Compound	System	Theory	Remark	Relative formation energy ΔE_f (stoichiometric interface as zero, O2 reservoir at 0 K, uncorrected) [eV per O removed]
shorted metal-ferroelectric-metal structure of Pca2_1 HfO2(001) with Ti-terminated TiN(111) as top and bottom electrodes	8 cation planes thick, rock-salt TiN strained to fit the film, abrupt single-domain model, polarization counted from cubic fluorite, with 1/2 O removed for each outermost cation at its top interface, polarized away from the top interface	PBEsol with a finer k-mesh on r2SCAN+rVV10 geometries	not checked against measurements; includes any change in the interface's reconstruction	5.41